First-principles data

compound & space group & case & theory & result & observed \\
\hline
(110) Ga$_{3}$AsN$_{2}$ surface & Cmc2$_{1}$ & film thickness 10.3 Å & PET-OMat-S (machine-learned potential) & E$_{surf}$ 0.68 J/m2 & - \\
hexagonal GaTe & - & two-dimensional (2D) nanosheet, thickness of 3 layers & LDA & ionization energy 4.85 eV & GaTe (C2/m): ionisation energy = 4.95 eV \\
InGaO$_{3}$ & R32 & Zn$_{In}$, 1 out of 8 & r2SCAN & a 5.256 angstrom; cell length c 13.91 angstrom; average distance from the impurity site to the 6 nearest atoms 2.136 angstrom; change in cell volume per atom -1.114 % & - \\
PbMg$_{2}$ & - & (110)-oriented film, thickness ≈ 10 Å, Sn substituted for the outermost Pb & LDA & calculated band-gap energy 0.00 eV & - \\